{"compound": "orthorhombic LiCuZnHfS4", "space_group": "P222", "system": "-1% strain applied along the [010] axis", "method": "HSE06", "first-shell Li bond distance (max.) [Å]": 2.396, "avg. transverse strain εT [%]": 0.348}
{"compound": "orthorhombic LiHTe", "space_group": "Pmc2_1", "system": "+0.75% (100) biaxial strain", "method": "PBEsol", "first-shell Li bond distance (max.) [Å]": 2.809, "lattice strain Δd/d0 of the (100) planes [%]": -0.740}
{"compound": "anticotunnite Li2O", "system": "+1.5% (100) biaxial strain", "method": "HSE06", "first-shell Li bond distance (max.) [Å]": 2.050, "lattice strain Δd/d0 of the (100) planes [%]": -0.421}
{"compound": "β-Li3TaO4", "system": "-3% strain applied along the [100] axis", "method": "HSE06", "first-shell Li bond distance (max.) [Å]": 2.258, "avg. transverse strain εT [%]": 1.101}
{"compound": "monoclinic Sr-Ca-Pt-Li compound SrCa5Pt3Li3", "space_group": "Cm", "system": "under 2 GPa", "method": "r²SCAN", "first-shell Li bond distance (max.) [Å]": 2.450, "volumetric strain [%]": -7.267}
{"compound": "orthorhombic lithium bismuth antimonide Li9BiSb2", "space_group": "Immm", "system": "-0.75% (001) biaxial strain", "method": "HSE06", "first-shell Li bond distance (max.) [Å]": 3.326, "lattice strain Δd/d0 of the (001) planes [%]": 0.125}